DFT results

Compound	Symmetry	Theory	Energy offset between the first and second valence bands [eV]
Tl3PmY2S6	C2/m	r2SCAN+rVV10	1.06
BaPdO2	Cmcm	DFT-r2SCAN	0.01
CdSmRbCl₆	P-31c, trigonal	r2SCAN+rVV10	0.00
Sr2SeAt2	P-3m1	r2SCAN+rVV10	0.00
BiInRbH	R3m, rhombohedral	r2SCAN+rVV10	0.00
2H-copper aluminum oxide	P6₃/mmc, hexagonal	DFT-r2SCAN	0.00
CaSrNI	R3m, rhombohedral	r2SCAN+rVV10	0.00
C11H11NO3S	P-1	r2SCAN+rVV10	0.30
BaGeO₄H₂	Cc, monoclinic	DFT-r2SCAN	0.00
PdK₂TeS	Imm2, orthorhombic	r2SCAN+rVV10	0.02
iridium(III) selenide (Ir₂Se₃)	R-3c, rhombohedral	DFT-r2SCAN	0.15
C15H14N2O2S	P-1	r2SCAN+rVV10	0.01
ordered TlBr₀.₅Cl₀.₅	Fm-3m, cubic	r2SCAN+rVV10	1.08
C₁₆H₈N₂	P-1, triclinic	r2SCAN+rVV10	1.12
PtY₆I₁₀	P-1, triclinic	r2SCAN+rVV10	0.08
BiGeF₅	P1, triclinic	DFT-r2SCAN	0.13
AgInCr2O8·2H2O	P-1	DFT-r2SCAN	0.77
NaFr₃Cl₄	Amm2, orthorhombic	r2SCAN+rVV10	0.00
KBeScF6	P21/m	DFT-r2SCAN	0.00
BaK₂SbF	P4/mmm, tetragonal	r2SCAN+rVV10	0.00
C₁₈H₁₆B₂F₈N₄	P-1, triclinic	r2SCAN+rVV10	0.33
GeBrCl	P-1, triclinic	r2SCAN+rVV10	0.51
Pt₂AgS₄	P2/m, monoclinic	DFT-r2SCAN	0.54
Rb2LuScS4	P-3m1	r2SCAN+rVV10	0.00
β-cadmium orthotellurate	-	DFT-r2SCAN	0.00
Bi₃KO₄Cl₂	Amm2, orthorhombic	DFT-r2SCAN	0.03
Mg₇Ba₆H₂₆	Immm, orthorhombic	DFT-r2SCAN	0.32
Ag₂KAsO₄	I-42m, tetragonal	DFT-r2SCAN	1.02
Sm2ThS5	Pnma	DFT-r2SCAN	0.00
SrCu4S3	Cmcm	DFT-r2SCAN	0.32
PtRbCsSe₂	Imm2, orthorhombic	r2SCAN+rVV10	0.80
Cs2AuPS4	Pbcm	r2SCAN+rVV10	0.00